First-principles data

crystal	symmetry	theory	average volume per atom [A^3/atom]
rhombohedral AuNiS<sub>2</sub>	R-3m	DFT (LDA)	16.3